amorphous phase of In-Ga-Zn-O with 2:3:1 cation stoichiometry, O atom (bonded to 2 In and 1 Ga at 1.87 to 2.14 Å), pristine, quenched model 2 by r2SCAN with semicore states (remark: such values missed their lab check; a learned potential made the glass) -> nuclear quadrupole coupling constant C_Q of ¹⁷O -4.16 MHz